Computed values

## In3Al2P3As2 (space group Cm), neutral antisite P on the In sublattice (PIn) (site 2 of 3), 30-atom host supercell, chemical potentials taken from the elemental phases
GGA-PBEsol results
formation enthalpy: 2.23 eV

## In2AlAs3 (space group I-4m2), neutral In vacancy, 30-atom cell, from the pure elements
optB88-vdW results
remark: doubtful: it includes the strain energy of another functional's geometry
formation enthalpy: 2.82 eV

## ferroelectric SnPS3, neutral antisite S on the P sublattice (SP) (site 2 of 2), 40-atom host supercell, chemical potentials taken from the elemental phases
MACE-MPA-0 (machine-learned potential) results
formation enthalpy: 2.13 eV

## Ge3N4 (space group I-43d), neutral Ge monovacancy (VGe), supercell size: 28 atoms, chemical potential limit: Ge-rich
GGA-PBEsol results
remark: doubtful: it includes the strain energy of another functional's geometry
formation enthalpy: 7.62 eV

## YHg (space group Pm-3m), neutral O at an interstitial site (O_i), supercell size: 32 atoms, chemical potential limit: Y-rich
DFT-LDA results
remark: doubtful: it includes the strain energy of another functional's geometry
formation enthalpy: -4.41 eV

## Ba2ZrSnO6 (space group Fm-3m), neutral Ba monovacancy (VBa), 40-atom host supercell, chemical potentials taken from the elemental phases
PW91 results
remark: doubtful: it includes the strain energy of another functional's geometry
formation enthalpy: 8.64 eV

## Bi2InSbTe6, neutral Te monovacancy (VTe) (next to 2 Bi and 1 In) in a sheet, 20-atom host supercell, chemical potentials taken from the elemental phases
SCAN results
remark: doubtful: it includes the strain energy of another functional's geometry
formation enthalpy: 1.18 eV

## HfZrSe2Te2 (space group P-3m1), neutral Se monovacancy (VSe), 24-atom host supercell, chemical potentials taken from the elemental phases
SevenNet-0 (machine-learned potential) results
remark: doubtful: it includes the strain energy of another functional's geometry
formation enthalpy: 2.52 eV

## Ga3Al2As2Sb3 (space group Cm), neutral Sb-on-Al antisite (next to 4 Sb), 30-atom cell, from the pure elements
r²SCAN results
formation enthalpy: 2.23 eV

## HfZrGe2O8 (space group I-4), neutral O interstitial, 24-atom cell, from the pure elements
DFT-LDA results
remark: doubtful: it includes the strain energy of another functional's geometry
formation enthalpy: 1.22 eV

## LiMgPt4 (space group P-6), neutral antisite Mg on the Li sublattice (MgLi), 36-atom host supercell, chemical potentials taken from the elemental phases
GGA-PBE results
remark: doubtful: it includes the strain energy of another functional's geometry
formation enthalpy: 0.08 eV

## In2GaAlO6 (space group P-6m2), neutral antisite Ga on the In sublattice (GaIn), 30-atom host supercell, chemical potentials taken from the elemental phases
PBE+D3(BJ) results
remark: doubtful: it includes the strain energy of another functional's geometry
formation enthalpy: -0.72 eV